First-principles data

Formula  Space group  System  Method  Remark  Result
the reaction Zr(MeCp)2(CH3)* → Zr(MeCp)2* + CH3* on Al-terminated D023-ZrAl3(110)  -  -  rev-vdW-DF2  this method missed its lab check  forward barrier E_a,fwd, referenced to the adsorbed reactant 0.67 eV
ScAl  Pm-3m  Co migration by the vacancy mechanism, on Sc's site, paired with a vacancy of Sc  optB86b-vdW on r²SCAN geometries  not checked against measurements; the whole cell distorts, so it may depend on the cell's size; activation energies built on it missed their lab check  E_m (3D) 1.37 eV; maximum saddle-point energy of the dopant-moving jumps, with the lowest dopant–vacancy pair as zero 1.48 eV
2H-MoSe2 (P63/mmc) with a substitutional P_Se density of 6.7×10²⁰ cm⁻³ (2.08% of the Se sublattice)  -  layered bulk, neutral dopants in a periodic supercell, undoped r2SCAN+rVV10 lattice parameters, without SOC  HSE06 on r²SCAN+rVV10 geometries  this method missed its lab check  computed carrier-induced bandgap shift at matched hole density (undoped host, uniform neutralising background) -0.033 eV
amorphous Ga-Zn oxide (Ga:Zn = 5:1)  -  O atom (bonded to 3 Ga and 1 Zn at 1.85 to 2.40 Å), defect-free, quenched sample 3  r2SCAN  such values missed their lab check; a learned potential made the glass  electric quadrupole coupling constant C_Q of the O-17 nucleus 3.70 MHz; asymmetry parameter η of the electric field gradient tensor 0.57
bilayer of BiTeI (Te-Bi-I from the bottom) in AbC AbC stacking  -  stacking listed bottom to top, anions in uppercase  r²SCAN+rVV10  -  interlayer separation measured between the facing planes of atoms 3.290 Å; frequency of the shearing vibration between rigid layers 11.6 cm-1; interlayer breathing mode frequency in the rigid-layer approximation 20.5 cm-1
corundum-type Ga2O3  -  substitutional sodium impurity at the gallium site  DD-RSH-CAM  the host's gap may be too wide  (+3/+2) thermodynamic transition level above the valence band edge 1.40 eV; (+3/+2) thermodynamic transition level below the conduction band edge 4.49 eV
bixbyite In2O3  -  gallium–carbon complex (Ga_In–C_O), energetically preferred configuration in each charge state  DD-r²SCAN  not checked against measurements  ΔV_rel (q = +4, E_F = E_V) 16.3 Å³; charge-state +4 relaxation volume, Fermi level pinned to the conduction band edge 39.1 Å³; minimum dE_f/dε over defect orientations for biaxial tensile strain in the (001) plane, q = +4, E_F at the VBM -256 meV/%; maximum dE_f/dε over defect orientations for biaxial tensile strain in the (001) plane, q = +4, E_F at the VBM -62 meV/%; strain sensitivity of the defect formation energy under [110] uniaxial tensile stress, signed minimum over orientations (q = +4, Fermi level at VBM) -119 meV/%; maximum strain derivative of the defect formation energy over orientations, uniaxial tension along [110], charge state +4, Fermi level at the VBM 13 meV/%
amorphous As2Se3 network  -  one Ar atom, static geometry at the minimum-energy site of one simulation cell, centre 2.69 Å from the closest atom of the guest-free glass, closest contact Ar···Se = 3.35 Å  r²SCAN+rVV10  a learned potential made the glass  argon partial charge from Bader analysis -0.04 e; maximum host-atom displacement 0.78 Å; strain energy stored in the glass 0.12 eV